First-principles data

cubic MnCu$_2$Ga (Fm$\bar{3}$m, No. 225), (110) face, film thickness 4.1 Å by BEEF-vdW => DOS near E$_F$ (about ±0.2 eV) 0.542 states/eV per atom, degree of spin polarisation around E$_F$ -14.99 %, largest local magnetic moment (spin contribution) 3.899 Bohr magnetons
YZn2Ge2 (Cmcm) by PBEsol => Debye temperature from elastic constants 360.3 K